Computed values

Compound	Space group	Method	Remark	Energy of mixing from CsYIn2Br6 and CsYIn2I6 in the R3 structure [meV/atom]
CsYIn2I5Br	P1	HSE06	doubtful: it includes the strain energy of another functional's geometry	-0.399